Calculated properties

Compound; Symmetry; System; Method; Computed electronic band gap [eV]; measured
tetragonal FeNi; P4/nmm, #129; +2% biaxial strain parallel to (110); PBE; 0.00; -
MnP-type NiSi; -; at 20 GPa; PBE+rVV10L; 0.00; NiSi (Pnma) at ambient pressure: band gap = 0 eV (metallic, no gap)
trigonal Mg2STe; P3m1, #156; -1% biaxial strain parallel to (0001); HSEsol; 2.27; -
cubic ZnSe; -; -; PBE; 1.15; band gap = 2.67 eV (300 K, direct)